Calculated properties

We ran HSE06 + SOC on Mg0.375Zn0.625O/Mg0.0625Zn0.9375O on In0.125Ga0.875N(0001) and found that its electron barrier from the first layer into the second is -0.455 eV, its calculated first layer's gap is 3.341 eV and its calculated second layer's gap is 2.605 eV.
When a Fm-3m Rb2Se(111)/P4mm PbTiO3(100) heterostructure is calculated with r²SCAN+rVV10 with HSE06 band edges, the valence offset (film less substrate) is 1.56 eV and the conduction offset (film less substrate) is 1.34 eV.
When Pd(001)/GaN(0001) interface with Se on the N site (1.42×10¹⁴ per cm²) is calculated with r²SCAN (remark: the reference site may not be converged; a lone dopant may differ; an idealized interface; this method failed its lab check on Si and Ge), the segregation energy (from the interior of GaN) is -2.40 eV.
We ran r²SCAN with HSE06 band edges on F-terminated diamond(111) contacted by YGe (remark: this method failed its lab check) and found that its electron barrier is 0.93 eV and its hole barrier is 4.37 eV.
When I-42d AgInTe2(110) on P-4m2 InGaSb2(112) [zincblende (110)], fit 2 is calculated with HSE06 (remark: not checked against measurements), the valence offset (film less substrate) is -0.54 eV and the conduction offset (film less substrate) is 0.15 eV.
When Ge in place of Ga or In at the interface of In0.5Ga0.5P on GaAs(001) (1.56×10¹⁴ per cm²) is calculated with r²SCAN, the energy relative to the main interface site (in place of Ga, in the interior of GaAs) is 0.05 eV, the energy relative to the main interface site (in place of Ga, in the eighth atomic layer of GaAs) is 0.05 eV, the energy relative to the main interface site (in place of Ga, in the fourth atomic layer of GaAs) is 0.02 eV, the energy relative to the main interface site (in place of Ga, in the second atomic layer of GaAs) is 0.00 eV, the energy relative to the main interface site (in place of Ga, in the first atomic layer of In0.5Ga0.5P) is 0.09 eV and the energy relative to the main interface site (in place of Ga, in the interior of In0.5Ga0.5P) is 0.13 eV.
We ran r²SCAN on Si(111) contacted by Zr5Si3, with interfacial Sc and found that its interface energy is 0.53 J/m².
When Pnnm PtGe2(010) on Fdd2 Ba3P4(010) is calculated with r²SCAN+rVV10 with HSE06 band edges (remark: this method failed a lab check: a barrier's change between two metals on one substrate), the electron barrier is 0.43 eV and the hole barrier is 0.64 eV.
When an Ia-3 Sc2O3(100)/F-43m BP(100) heterostructure is calculated with r²SCAN+rVV10 with HSE06 band edges, the valence offset (film less substrate) is -3.95 eV and the conduction offset (film less substrate) is -0.21 eV.
We ran r²SCAN on a-SiO0.44N1.04 on GaSb (remark: a learned potential made the glass; this method failed its lab check) and found that its insulator density is 2.609 g/cm³ and its insulator's optical permittivity is 3.225.
When Pm-3m TiIr3(110) on I4_1/amd ScVO4(101) is calculated with r²SCAN+rVV10, the shortest distance across is 2.07 Å and the interface dipole is 1.12 eV.
We ran r²SCAN+rVV10 on P6_3/mmc MoSe2(0001) on F-43m CdSe(111)A and found that its work of separation is 0.20 J/m², its shortest distance across is 3.18 Å and its interface dipole is 0.12 eV.